Simulation summary

Within PBEsol, AgScO2 (C2/m) is found to have a median ħω of optical transitions of 5.282 eV.
Within HSE06, the (11-20) facet of CoCu3Al6 intermetallic (P3m1) (film 6.1 angstroms in thickness) is found to have a work function φ of 4.60 eV.
Within r2SCAN, ordered CdSn0.5Si0.5As2 (I-4) is found to have a harmonic mean of the directional hole effective masses of 0.115 m₀.
The (010) surface of FeZn2 (Cmcm) (13.9 Å film) was studied in HSE06, where its calculated energy band gap equals 0.00 eV.